{"compound": "spinel zinc rhodium oxide", "method": "r2SCAN meta-GGA", "unit-cell parameter a [angstrom]": 8.521, "D_calc [g/cm3]": 7.198, "nearest-neighbor distance averaged over all atoms [angstrom]": 2.007, "expt.": "a = 8.52 Å (spinel)"}
{"compound": "fluorine", "space_group": "P63/m", "system": "at p = 2 GPa", "method": "r2SCAN+D3(BJ)", "remark": "without LO-TO splitting", "top zone-centre optical mode [cm-1]": 1041}
{"compound": "ordered PbSe0.5Te0.5", "space_group": "R-3m", "system": "ε_biax = +1.5% in the (0001) plane", "method": "HSE06 hybrid DFT", "volume per atom [Å^3/atom]": 32}
{"compound": "SrCa2O3", "space_group": "Immm", "method": "LMBJ", "harmonic average of the effective mass of holes over crystal directions [m0]": 1.624}
{"compound": "HgSbP", "space_group": "Cm", "system": "under uniaxial strain of +1.6% in the [010] direction, other dimensions fixed", "method": "r2SCAN+D3(BJ)", "lowest zone-center optical phonon frequency (negative if imaginary) [cm-1]": 24.95}
{"compound": "KAgC2", "space_group": "P4/mmm", "system": "ε_biax = -2.25% in the (110) plane", "method": "PET-OMat-S (machine-learned potential)", "volume per atom [Å^3/atom]": 24}
{"compound": "HfSnS4", "space_group": "Cm", "method": "PET-OMat-S+D3(BJ) (machine-learned potential)", "volume per atom [Å^3/atom]": 22}
{"compound": "CdHe2SnF6", "space_group": "Fm-3m", "method": "mBJ", "theoretical electronic band gap [eV]": 7.2}
{"compound": "KSnFI2", "space_group": "P21/m", "system": "ε_biax = +1.5% in the (001) plane", "method": "HSE06+D3(BJ)", "lowest zone-center optical phonon frequency (negative if imaginary) [cm-1]": 40.40}
{"compound": "Cu7AgO4", "space_group": "C2/m", "method": "r2SCAN meta-GGA", "D_calc [g/cm3]": 6.247, "nearest-neighbor distance averaged over all atoms [angstrom]": 1.874, "unit-cell parameter a [angstrom]": 14.19, "unit cell dimension b [angstrom]": 3.668, "cell parameter along the c axis [angstrom]": 7.199, "lattice parameter β (conventional cell) [degrees]": 118.9}
{"compound": "In3Ga2Al2P7", "space_group": "R3m", "method": "DFT (PBEsol)", "volume per atom [Å^3/atom]": 22}
{"compound": "InAlP2", "space_group": "P-4m2", "method": "r2SCAN meta-GGA", "volume per atom [Å^3/atom]": 23}
{"compound": "AgF2H", "space_group": "P63/mmc", "method": "RS-DDH", "theoretical min. direct gap [eV]": 6.161}
{"compound": "LiNiP", "space_group": "P4/nmm", "system": "lattice fixed to that of RhNiP", "method": "PBEsol+DMFT", "theoretical electronic band gap [eV]": 0.0}
{"compound": "NbIn2", "space_group": "P4/mmm", "method": "r2SCAN meta-GGA", "average DOS within approximately ±0.2 eV of the Fermi level [states/eV per atom]": 0.338, "Fermi-surface average of v_F [10⁵ m/s]": 6.270, "intraband plasma frequency ω_p (isotropic average) [eV]": 4.248, "Drude plasma frequency for light polarized in the basal plane [eV]": 5.031, "Drude ħω_p (c-axis component) [eV]": 1.876, "direction-averaged ρλ [10⁻¹⁶ Ω m²]": 19.33}
{"compound": "MnFe2Co3", "space_group": "P4/mmm", "system": "ε_biax = -2.4% in the (110) plane", "method": "r2SCAN+rVV10", "theoretical electronic band gap [eV]": 0.0}